First-principles data

At the r2SCAN+rVV10 level, the reaction SiH2Cl2(g) → SiHCl2* + H* (dissociative adsorption) at the two atoms of one dimer (bare Ge and bare Ge) on clean Si(001)-2×1 capped by two atomic layers of Ge (2.36 nm² surface cell) (remark: not checked against measurements) shows an adsorption energy of the reactant before it reacts (negative values mean binding) of -0.47 eV and a reaction energy ΔE, separated reactants → product of -1.68 eV.